DFT results

At the r2SCAN on HSE06 geometries level, the Al-Y pair (Al_Hf–Y_Hf) in baddeleyite-type hafnium oxide (charge -1, spin 1/2, about C1 symmetry, nucleus: O with 3 Hf at 2.04 to 2.13 Å, 4.9 Å from the atom with the most spin) (remark: this charge is never the stable one; the sign means little, as η is near 1) shows a ¹⁷O quadrupole coupling constant of -0.49 MHz.